[HSE06] an O vacancy with 2 N in place of 2 O beside it near the interface of amorphous ZrO2 on amorphous Al2O3, 0.1 Å into the amorphous Al2O3 from interface 1 (remark: one site in one model; a metastable level; involves a charge at which two N have bonded as N2 or its anion; a nearby site is lower; a lower state of another sort isn't counted; includes a wider rearrangement of the stack; this method missed its lab check): trap energy E_T − E_V for the +5/+4 transition, with respect to the a-ZrO₂ valence band = 2.17 eV